{"compound": "ordered PtS0.25Se1.75", "space_group": "P3m1", "system": "neutral hydrogen interstitial defect (H_i), 36-site supercell, all Δμ = 0 relative to the elemental phases", "method": "r2SCAN+D3(BJ)-ATM", "formation enthalpy [eV]": 0.8}
{"compound": "SnMoSe4", "system": "selenium-site bromine (Br_Se) (next to 2 Mo and 1 Sn) in a sheet, 1 out of 24", "method": "DFT-PBEsol", "energy of substitution [eV]": -0.5}
{"compound": "CsBH4", "system": "(001)-oriented film, about 14 Å thick, orientation given in the ordered crystal's axes, with bromine in place of the outermost hydrogen", "method": "PBEsol+D3(BJ)", "N(E) within ~0.2 eV of EF [states/eV per atom]": 0.212}
{"compound": "CoNi5Cu4(110) surface", "space_group": "P4/mmm", "system": "d_slab = 7.0 Å", "method": "DFT-r2SCAN", "WF [eV]": 4.8}
{"compound": "Ti3Ir2In3", "space_group": "P-62m", "method": "DFT-HSE06", "theoretical band gap Eg [eV]": 0.0}
{"compound": "K2GeSe3", "space_group": "P-1", "system": "Ag substituting for K (site 1 of 2), 1 in 12", "method": "DFT-HSE06", "theoretical widest gap in the density of states around EF [eV]": 2.441, "theoretical E_gap (HOMO-LUMO) [eV]": 2.441}
{"compound": "Y2MnS4", "space_group": "Cmc2_1", "method": "DFT (LDA)", "remark": "not the ground state", "theoretical E_gap (HOMO-LUMO) [eV]": 0.000}
{"compound": "NbRhNi2(001) surface", "space_group": "Pmmn", "system": "d_slab = 13.8 Å", "method": "DFT-HSE06", "theoretical band gap Eg [eV]": 0.0}
{"compound": "Pd2In3", "space_group": "P-3m1", "system": "palladium-site hafnium (Hf_Pd), 1 out of 12", "method": "DFT-HSE06", "N(E) within ~0.4 eV of EF [states/eV per atom]": 0.269}
{"compound": "Ir2RhGa4", "space_group": "I4/mmm", "system": "neutral Rh-on-Ir antisite, 28-atom cell", "method": "DFT-HSE06", "N(E) within ~0.4 eV of EF [states/eV per atom]": 0.325}
{"compound": "D019 MoCo3", "space_group": "P63/mmc", "system": "Sb substituting for Mo, 1 in 6", "method": "MS-B86bl", "remark": "doubtful: it includes the strain energy of another functional's geometry", "energy of substitution [eV]": 0.5}
{"compound": "Ba2NbO4(001) surface", "space_group": "I4/mmm", "system": "d_slab = 6.6 Å", "method": "DFT-PBEsol", "WF [eV]": 2.1}